Calculated properties

crystal; space group; functional; lowest optical phonon frequency at Γ (imaginary shown as negative) [cm-1]
Ta2MoN3; P-62m, no. 189; DFT (PBEsol); 175.4
ordered Zr0.75Ti0.25Se2; R-3m, no. 166; rev-vdW-DF2; -62.96
CaYPt4In2; P-6m2, no. 187; DFT (PBEsol); 54.49
HfZr2NbN4; R3m, no. 160; DFT (PBEsol); 108.0
Rh2Co5; R-3m; DFT (PBEsol); 63.25
BaSrCa2Sb2O; I4mm, no. 107; DFT (PBEsol); 64.17
Mo2CoNi2Si4; P-3m1; SevenNet-l3i5 (machine-learned potential); 57.12
YRuO4; P21/c; DFT (PBEsol); 58.50
Ti5WCo4; P4/mmm, no. 123; SevenNet-l3i5 (machine-learned potential); 19.15
Pt2Ni2Cu5Al; C2, no. 5; DFT (PBEsol); 76.49
BiSO; I4/mmm, no. 139; MACE-MPA-0 (machine-learned potential); 59.71
Zr2ZnIn; I4/mmm, no. 139; PET-OMat-S (machine-learned potential); 125.5
YPt3P; I4mm, no. 107; PET-OMAD-S (machine-learned potential); 86.44
MgNb2Rh3; P4/mmm, no. 123; PET-OMAD-S (machine-learned potential); 78.13
SrGaBi; Pnma, no. 62; DFT (PBEsol); 20.50
Y2Nb2C3; C2/m, no. 12; DFT (PBEsol); 149.2